{"formula": "Mn3Rh4Sn", "sg": "No. 139", "case": "Mössbauer signal from 119Sn nuclei", "xc": "DFT (r2SCAN)", "Sn isomer shift relative to CaSnO3 or SnO2 [mm/s]": 1.30, "nuclear quadrupole splitting of Sn [mm/s]": -0.09, "Vzz(Sn) [×10²¹ V/m²]": 1.14, "electric field gradient asymmetry η at the tin nucleus": 0.00}
{"formula": "MgAgAs-type ErAuSn", "case": "Mössbauer signal from 119Sn nuclei", "xc": "DFT (r2SCAN)", "Sn isomer shift relative to CaSnO3 or SnO2 [mm/s]": 1.70, "nuclear quadrupole splitting of Sn [mm/s]": 0.00}
{"formula": "Ca6Sn2NS", "sg": "No. 225", "case": "Mössbauer signal from 119Sn nuclei", "xc": "r2SCAN+rVV10", "Sn isomer shift relative to CaSnO3 or SnO2 [mm/s]": 1.85, "nuclear quadrupole splitting of Sn [mm/s]": 0.00}
{"formula": "Ti6GaSn2", "sg": "P-62m", "case": "119Sn Mössbauer spectrum", "xc": "DFT (r2SCAN)", "Sn isomer shift relative to CaSnO3 or SnO2 [mm/s]": 1.73, "nuclear quadrupole splitting of Sn [mm/s]": -1.13, "Vzz(Sn) [×10²¹ V/m²]": 13.6, "electric field gradient asymmetry η at the tin nucleus": 0.03}
{"formula": "SrSnO3", "sg": "No. 74", "case": "Mössbauer signal from 119Sn nuclei", "xc": "DFT (r2SCAN)", "Sn isomer shift relative to CaSnO3 or SnO2 [mm/s]": 0.02, "nuclear quadrupole splitting of Sn [mm/s]": -0.08, "Vzz(Sn) [×10²¹ V/m²]": 0.92, "electric field gradient asymmetry η at the tin nucleus": 0.67}
{"formula": "fluorite-type PtSn2", "case": "Mössbauer signal from 119Sn nuclei", "xc": "DFT (r2SCAN)", "Sn isomer shift relative to CaSnO3 or SnO2 [mm/s]": 2.09, "nuclear quadrupole splitting of Sn [mm/s]": 0.00}
{"formula": "AgCr4SnSe8", "sg": "No. 216", "case": "Mössbauer signal from 119Sn nuclei", "xc": "DFT (r2SCAN)", "Sn isomer shift relative to CaSnO3 or SnO2 [mm/s]": 2.71, "nuclear quadrupole splitting of Sn [mm/s]": 0.00}
{"formula": "Pt2InSn2", "sg": "No. 194", "case": "Mössbauer signal from 119Sn nuclei", "xc": "DFT (r2SCAN)", "Sn isomer shift relative to CaSnO3 or SnO2 [mm/s]": 1.90, "nuclear quadrupole splitting of Sn [mm/s]": -0.06, "Vzz(Sn) [×10²¹ V/m²]": 0.75, "electric field gradient asymmetry η at the tin nucleus": 0.00}
{"formula": "CsNaSnF6", "sg": "No. 60", "case": "Mössbauer signal from 119Sn nuclei", "xc": "DFT (r2SCAN)", "Sn isomer shift relative to CaSnO3 or SnO2 [mm/s]": -0.28, "nuclear quadrupole splitting of Sn [mm/s]": -0.21, "Vzz(Sn) [×10²¹ V/m²]": 2.47, "electric field gradient asymmetry η at the tin nucleus": 0.57}
{"formula": "ScSnSe3", "sg": "No. 36", "case": "Mössbauer signal from 119Sn nuclei", "xc": "r2SCAN+rVV10", "Sn isomer shift relative to CaSnO3 or SnO2 [mm/s]": 2.51, "nuclear quadrupole splitting of Sn [mm/s]": -0.28, "Vzz(Sn) [×10²¹ V/m²]": 2.99, "electric field gradient asymmetry η at the tin nucleus": 0.95}
{"formula": "Ga4Al2Sn", "sg": "P-1", "case": "119Sn Mössbauer spectrum", "xc": "DFT (r2SCAN)", "Sn isomer shift relative to CaSnO3 or SnO2 [mm/s]": 2.82, "nuclear quadrupole splitting of Sn [mm/s]": -0.89, "Vzz(Sn) [×10²¹ V/m²]": 10.2, "electric field gradient asymmetry η at the tin nucleus": 0.54}
{"formula": "Rb2SnTe2", "sg": "No. 36", "case": "Mössbauer signal from 119Sn nuclei", "xc": "r2SCAN+rVV10", "Sn isomer shift relative to CaSnO3 or SnO2 [mm/s]": 2.85, "nuclear quadrupole splitting of Sn [mm/s]": 1.33, "Vzz(Sn) [×10²¹ V/m²]": -15.9, "electric field gradient asymmetry η at the tin nucleus": 0.23}
{"formula": "TlSnVI6", "sg": "No. 149", "case": "Mössbauer signal from 119Sn nuclei", "xc": "r2SCAN+rVV10", "Sn isomer shift relative to CaSnO3 or SnO2 [mm/s]": 3.23, "nuclear quadrupole splitting of Sn [mm/s]": -0.09, "Vzz(Sn) [×10²¹ V/m²]": 1.05, "electric field gradient asymmetry η at the tin nucleus": 0.00}
{"formula": "RhSnRuO6", "sg": "No. 102", "case": "Mössbauer signal from 119Sn nuclei", "xc": "DFT (r2SCAN)", "Sn isomer shift relative to CaSnO3 or SnO2 [mm/s]": 0.28, "nuclear quadrupole splitting of Sn [mm/s]": -0.68, "Vzz(Sn) [×10²¹ V/m²]": 8.13, "electric field gradient asymmetry η at the tin nucleus": 0.12}
{"formula": "Cu2Au2Sn", "sg": "No. 127", "case": "Mössbauer signal from 119Sn nuclei", "xc": "DFT (r2SCAN)", "Sn isomer shift relative to CaSnO3 or SnO2 [mm/s]": 2.28, "nuclear quadrupole splitting of Sn [mm/s]": -1.05, "Vzz(Sn) [×10²¹ V/m²]": 12.7, "electric field gradient asymmetry η at the tin nucleus": 0.00}
{"formula": "Ca6Sn2O", "sg": "No. 164", "case": "Mössbauer signal from 119Sn nuclei", "xc": "DFT (r2SCAN)", "Sn isomer shift relative to CaSnO3 or SnO2 [mm/s]": 1.71, "nuclear quadrupole splitting of Sn [mm/s]": -0.31, "Vzz(Sn) [×10²¹ V/m²]": 3.80, "electric field gradient asymmetry η at the tin nucleus": 0.00}